Computed values

Formula & Symmetry & Case & Theory & Remark & Result \\
\hline
orthorhombic Ru$_5$Si$_3$(110)/rhombohedral La$_2$GeI$_2$(0001) interface & - & - & r2SCAN+rVV10 & - & closest atomic contact across the interface 2.71 Å; interface dipole 0.334 eV \\
YB$_2$C$_4$ & Cmcm, orthorhombic & partner: sapphire(0001) & DFT (r2SCAN) & - & W$_{adh}$ with a sapphire (0001) substrate from r²SCAN 2.30 J m⁻² \\
Pm-3m BaSnO3(100) on Fm-3m MgO(100) & - & - & r2SCAN+rVV10 with HSE06 band edges & - & valence-band edge of BaSnO$_3$ above that of MgO -0.153 eV; conduction-band edge of BaSnO$_3$ above that of MgO -4.26 eV \\
P63/mmc Zr2InN(0001) on P42/mnm GeO2(100) & - & - & r2SCAN+rVV10 with HSE06 band edges & this method failed a lab check: a barrier's change between two metals on one substrate & n-type SBH -0.127 eV; p-type SBH 3.88 eV \\
cubic SrTiO$_3$(110)/tetragonal AlInP$_2$(100) [zincblende (110)] junction & - & - & r2SCAN+rVV10 with HSE06 band edges & - & valence-band edge of SrTiO$_3$ above that of AlInP$_2$ -3.15 eV; conduction-band edge of SrTiO$_3$ above that of AlInP$_2$ -2.00 eV \\
Sr$_3$Au–a-HfO$_2$ interface & - & - & DFT (r2SCAN) & a learned potential made the glass; this method failed a lab check: effective work function on HfO₂ & EWF 3.26 eV \\
Fm-3m Au(100) on Pm-3m CsBr(110), fit 2 & - & - & r2SCAN+rVV10 with HSE06 band edges & this method failed a lab check: a barrier's change between two metals on one substrate & n-type SBH 2.82 eV; p-type SBH 2.74 eV \\
pyrochlore Tl$_2$Ge$_2$O$_7$ & - & - & DFT (r2SCAN) & - & modulus of elasticity in shear 72 GPa; modulus of elasticity 194 GPa \\
monoclinic Bi$_2$O$_3$(010)/M'-GdTaO$_4$(001) interface & - & - & r2SCAN+rVV10 & - & interface separation energy 0.859 J m⁻²; closest atomic contact across the interface 2.00 Å; interface dipole -1.41 eV \\
P-3m1 PtSe2(0001) on P63mc AlN(0001)B, fit 3 & - & - & r2SCAN+rVV10 & - & closest atomic contact across the interface 2.43 Å; interface dipole 0.345 eV \\
fluorite CaF$_2$(111)/rhombohedral CdCl$_2$(0001) junction & - & - & r2SCAN+rVV10 with HSE06 band edges & - & valence-band edge of CaF$_2$ above that of CdCl$_2$ -0.669 eV; conduction-band edge of CaF$_2$ above that of CdCl$_2$ 3.96 eV \\
orthorhombic LaGaO$_3$(100)/perovskite LaRhO$_3$(100) interface & - & - & r2SCAN+rVV10 & - & interface separation energy 3.32 J m⁻²; closest atomic contact across the interface 1.99 Å; interface dipole 0.394 eV \\
tetragonal CaO$_2$(001)/γ-AgI(100) junction & - & - & r2SCAN+rVV10 with HSE06 band edges & - & valence-band edge of CaO$_2$ above that of AgI -0.572 eV; conduction-band edge of CaO$_2$ above that of AgI 2.26 eV \\
MgPd11P2 & P4/mmm & (112) surface & DFT (r2SCAN) & - & workfunction 4.9 eV \\
rutile RuO$_2$(110)/β-Mo$_2$N(001) interface & - & - & r2SCAN+rVV10 & - & interface separation energy 3.17 J m⁻²; closest atomic contact across the interface 2.04 Å; work function of RuO$_2$ minus that of Mo$_2$N 2.00 eV \\
TaVCr & P4122 & - & DFT-PBEsol & - & E$_f$ -0.2 eV per atom \\
Fm-3m ZrC(100) on Fm-3m CaO(100), fit 2 & - & - & r2SCAN+rVV10 & - & closest atomic contact across the interface 2.25 Å; interface dipole 1.41 eV \\
tetragonal ZnSnP$_2$(110)/tetragonal InGaP$_2$(100) [zincblende (110)] interface & - & - & r2SCAN+rVV10 & - & interface separation energy 1.88 J m⁻²; closest atomic contact across the interface 2.35 Å; interface dipole -0.103 eV \\
fcc Al(110)/monoclinic BaTi$_2$O$_5$(10$\bar{1}$) interface & - & - & r2SCAN+rVV10 & this method failed a lab check: work of separation & interface separation energy 1.36 J m⁻² \\
tetragonal GeO$_2$(101)/hexagonal BeO(10$\bar{1}$0) junction & - & - & r2SCAN+rVV10 with HSE06 band edges & - & valence-band edge of GeO$_2$ above that of BeO 0.609 eV; conduction-band edge of GeO$_2$ above that of BeO -5.24 eV \\
Immm V3B4(001) on Pm-3m BaSnO3(110), fit 3 & - & - & r2SCAN+rVV10 with HSE06 band edges & this method failed a lab check: a barrier's change between two metals on one substrate & n-type SBH -0.753 eV; p-type SBH 3.34 eV \\
hexagonal InN(11$\bar{2}$0)/orthorhombic InGaN$_2$(100) [wurtzite (11-20)] junction & - & - & r2SCAN+rVV10 with HSE06 band edges & - & valence-band edge of InN above that of InGaN$_2$ 0.0675 eV; conduction-band edge of InN above that of InGaN$_2$ -0.842 eV \\
PtSe$_2$/MoSTe van der Waals heterostructure & - & - & r2SCAN+rVV10 & - & adhesion energy 16.7 meV/Å^2; d$_{int}$ 3.70 Å; interface dipole 0.241 eV \\
ε-GaSe(0001)/orthorhombic BaPdS$_2$(110) junction & - & - & r2SCAN+rVV10 with HSE06 band edges & - & valence-band edge of GaSe above that of BaPdS$_2$ -0.951 eV; conduction-band edge of GaSe above that of BaPdS$_2$ -0.373 eV \\